Computed values

cubic ScPdSb(100) covered by cubic PbS(100) was studied in r2SCAN+rVV10, where its work per unit area to separate the interface into two free surfaces equals 1.00 J m⁻², its shortest interfacial contact distance equals 2.51 Å and its potential step due to the interface dipole equals -0.695 eV.
orthorhombic PtSi(011) covered by tetragonal Nb5Te4(110) was studied in r2SCAN+rVV10, where its work per unit area to separate the interface into two free surfaces equals 0.985 J m⁻², its shortest interfacial contact distance equals 2.51 Å and its contact potential difference Φ(Nb5Te4) − Φ(PtSi) equals -1.01 eV.